Compound & Space group & Functional & Atomic volume [Å^3/atom] \\
\hline
B20 CrGe & P213 & SevenNet-0 (machine-learned potential) & 13.6 \\
CsRbAg$_{6}$Se$_{4}$ & Cm, No. 8 & PET-OMat-S (machine-learned potential) & 26.6 \\
SrAlO$_{3}$ & Pm$\bar{3}$m, No. 221 & r2SCAN & 10.9 \\
Be2Sn2P2BiSb & P1 & MACE-MPA-0 (machine-learned potential) & 24.3 \\
Si$_{2}$C$_{3}$ & Cm, No. 8 & MACE-MPA-0 (machine-learned potential) & 9.8 \\
PdPt$_{5}$CoAl$_{2}$ & Fmm2, No. 42 & PET-OMat-S (machine-learned potential) & 14.6 \\
SnHg$_{3}$Se$_{4}$ & I$\bar{4}$2m, No. 121 & HSE06 & 31.6 \\
Tl$_{2}$CrFI$_{3}$ & Immm, No. 71 & r2SCAN & 31.8 \\